First-principles data

Crystal; Space group; measured; Functional; Result
Cu2MnSiSe4; Pmn21; -; HSE06; theoretical minimum direct energy gap 2.10 eV
MgTeO3; Pnma, orthorhombic; -; r²SCAN + SOC; "spin splitting ΔEVB 0.00 meV; valence-band spin-splitting strength αv 0.00 eV Å; magnitude of the conduction-band spin splitting 0.00 meV; conduction-band spin-splitting constant α 0.00 eV Å"
La3Ru; Cmcm, orthorhombic; -; r2SCAN; "plasma frequency 2.66 eV; √⟨v_F²⟩ 2.67 ×10⁵ m/s; figure of merit ρ0λ 20.1 ×10⁻¹⁶ Ω m²; minimum plasma energy ħω_p 2.32 eV; maximum plasma frequency 3.01 eV; ρλ product along the best axis 17.1 ×10⁻¹⁶ Ω m²"
pseudobrookite MgTi2O5; -; band gap 3.6 eV (298 K), band gap 3.4 eV (pseudobrookite); HSE06; "theoretical minimum direct energy gap 4.54 eV; theoretical band-gap energy (incl. SOC) 4.48 eV"
Sc8FeGa2; C2/m, monoclinic; -; r2SCAN; "C44 44.9 GPa; C55 24.8 GPa; C66 45.7 GPa; C15 -0.4 GPa; C25 1.6 GPa; C35 3.1 GPa"
SrAu2GaSn; I-4m2, tetragonal; -; r2SCAN; resistivity–mean free path product along the worst axis 21.6 ×10⁻¹⁶ Ω m²
RbZnVF6; Imma; -; HSE06; theoretical bandgap 3.69 eV
W4Ir5Ga; P4/mmm, tetragonal; -; r2SCAN; "C11 680 GPa; C12 112 GPa; C13 220 GPa; C33 507 GPa; C44 191 GPa; C66 111 GPa"
Ca3FeAlZr2SiO12; I-42d, tetragonal; -; r²SCAN+U; "E_hull 0.0 meV atom⁻¹; D_calc 4.08 g/cm3"
HfZrFeGe2; C2/m, monoclinic; -; r2SCAN; "mean Bader atomic volume of hafnium 14.7 Å3; mean Bader atomic volume of zirconium 16.1 Å3; mean Bader atomic volume of iron 13.7 Å3; mean Bader atomic volume of germanium 20.2 Å3"
Ag9Au2Sb; P4/mmm, tetragonal; -; r2SCAN; "Ag 4d orbital occupancy per atom 9.9; centre of gravity of the occupied Ag 4d states with respect to the Fermi energy -4.79 eV; Au 5d orbital occupancy per atom 9.8; centre of gravity of the occupied Au 5d states with respect to the Fermi energy -4.30 eV; Sb 5s orbital occupancy per atom 1.8; centre of gravity of the occupied Sb 5s states with respect to the Fermi energy -9.50 eV"
Ta2Rh5Pt; Pbam, orthorhombic; -; r2SCAN; "Ta 5d partial density of states at the Fermi level per eV per Ta atom 0.16; Rh 4d partial density of states at the Fermi level per eV per Rh atom 0.66; Pt 5d partial density of states at the Fermi level per eV per Pt atom 0.45"